{"compound": "hexagonal RaSnO3", "space_group": "#194", "system": "ion: Cu, by: interstitial, directions: 1", "method": "a search for hops corrected in HSE06 (with a learned potential, which alone relaxed some or all structures)", "lowest barrier to long-range interstitial Cu migration with the HSE06 hybrid functional [eV]": 3.20}
{"compound": "orthorhombic TiTaNbC3", "space_group": "#44", "method": "LDA", "volumetric mass density [g/cc]": 9.48, "energy relative to competing phases [meV per atom]": 1, "density of states at the Fermi energy [per eV per atom]": 0.31}
{"compound": "monoclinic CsLiAl2Te2S2", "space_group": "#12", "method": "r2SCAN+rVV10", "magnetization M [μB per atom]": 0.00}
{"compound": "trigonal Zr2AgH3", "space_group": "#164", "method": "r2SCAN", "bulk modulus K [GPa]": 114}
{"compound": "tetragonal Na2Cu17", "space_group": "#129", "method": "r2SCAN+rVV10", "volume per atom [Å3/atom]": 13.9}
{"compound": "tetragonal Ta5Se2", "space_group": "#139", "method": "optB86b-vdW", "volume per atom [Å3/atom]": 18.8}
{"compound": "tetragonal CdBeSi2N4", "space_group": "#82", "method": "HSE06", "formation energy per atom [eV/atom]": -0.79}
{"compound": "cubic SrLaAlTiO6", "space_group": "#216", "system": "(110) facet", "method": "r2SCAN", "E_vac − E_VBM [eV]": 6.44}
{"compound": "rhombohedral NiAl2Te4", "space_group": "#166", "method": "r2SCAN+rVV10", "volume per atom [Å3/atom]": 28.5}
{"compound": "orthorhombic ZnBeO2", "space_group": "#33", "method": "r2SCAN", "modulus of rigidity [GPa]": 88, "elastic modulus [GPa]": 227}
{"compound": "tetragonal Pt2MnAl", "space_group": "#139", "system": "(112) facet", "method": "r2SCAN", "E_surf [J/m^2]": 1.42}
{"compound": "YHgInS4", "space_group": "Imma", "method": "r2SCAN", "volume per atom [Å3/atom]": 24.6}
{"compound": "orthorhombic Na5WSbSe8", "space_group": "#43", "method": "r2SCAN+rVV10", "magnetization M [μB per atom]": 0.00}
{"compound": "rhombohedral BaYS2", "space_group": "#166", "method": "PBEsol", "bulk modulus K [GPa]": 71}
{"compound": "monoclinic KC2HO2N10·H2O", "space_group": "#14", "method": "HSE06", "computed Eg (direct) [eV]": 4.39}
{"compound": "monoclinic Ba3WO6", "space_group": "#14", "method": "r2SCANh", "volume per atom [Å3/atom]": 16.9}